Computed values

crystal & space group & case & functional & remark & isotropic HFCC for ¹³C [MHz] & ¹³C anisotropic hyperfine parameter b (A∥ = a + 2b) [MHz] & ∫(ρ↑ − ρ↓) dV over the atom's Voronoi cell [electrons] & PAW-sphere s spin population of the atom [electrons] & p-orbital spin population in the atom's PAW sphere [electrons] \\
\hline
diamond (C) & - & (Mg_C–S_C) defect complex, charge -1, spin 1/2, about Cs symmetry, nucleus: C with 4 C at 1.54 to 1.55 Å, 3.07 Å from the atom with the most spin & HSE & this charge is never the stable one; probably depends on the cell's size & 35.0 & 0.86 & 0.009 & 0.004 & 0.003 \\
4H-SiC & P63mc & C on Si's site next to C on Si's site, 4H polytype, charge +1, spin 1/2, on the quasi-cubic site of Si and the quasi-cubic site of Si, about C1 symmetry, nucleus: C with 1 C at 1.66 Å and 3 Si at 1.92 to 1.94 Å, 2.51 Å from the atom with the most spin & HSE & - & 51.2 & 5.74 & 0.055 & 0.008 & 0.030 \\